DFT results

Be12Sb4O21 (Imm2, orthorhombic)
functional: r2SCAN
net magnetic moment μ: 0.00 Bohr magnetons per atom

GeMo2O7 (C2/c, monoclinic)
functional: r²SCAN+rVV10
net magnetic moment μ: 0.00 Bohr magnetons per atom

B2 MgO
functional: r2SCAN
net magnetic moment μ: 0.00 Bohr magnetons per atom

V5Ni (Cmmm, orthorhombic)
functional: r2SCAN
net magnetic moment μ: 0.12 Bohr magnetons per atom

Fe3Sb2O7Br (R3m, rhombohedral)
functional: r²SCAN+U+rVV10
net magnetic moment μ: 0.00 Bohr magnetons per atom

Li3O (Pm-3m, cubic)
functional: r2SCAN
net magnetic moment μ: 0.21 Bohr magnetons per atom

Be3Zn3P4 (Pmm2, orthorhombic)
functional: PBEsol
net magnetic moment μ: 0.00 Bohr magnetons per atom

FeCo2Pd2Pt (Amm2, orthorhombic)
functional: r2SCAN
net magnetic moment μ: 1.40 Bohr magnetons per atom

AlMo4N5 (P63mc, hexagonal)
functional: r2SCAN
net magnetic moment μ: 0.00 Bohr magnetons per atom

SnAs4 (I41/a, tetragonal)
functional: r2SCAN
net magnetic moment μ: 0.00 Bohr magnetons per atom

CuNiHfO4 (P-1, triclinic)
functional: r²SCAN+U
remark: the magnetic order is undecided
net magnetic moment μ: 0.14 Bohr magnetons per atom

MnRuO4 (I41md, tetragonal)
functional: r²SCANh
net magnetic moment μ: 0.00 Bohr magnetons per atom